At the r²SCAN level, rhombohedral Ca₃Cu₂Zn₇ (R3̄m, rhombohedral) shows a 3d orbital population per Cu atom (occupied states) of 9.8, a copper 3d band centre (filled states only, Fermi level at zero) of -3.08 eV, a 3d orbital population per Zn atom (occupied states) of 10 and a zinc 3d band centre (filled states only, Fermi level at zero) of -7.40 eV.
According to r²SCAN, magnesium aluminium oxide spinel has a 3p orbital population per Al atom (occupied states) of 0.7, an occupied Al 3p band centre relative to the VBM of -3.12 eV, a 2p orbital population per O atom (occupied states) of 5.3 and an occupied O 2p band centre relative to the VBM of -2.04 eV.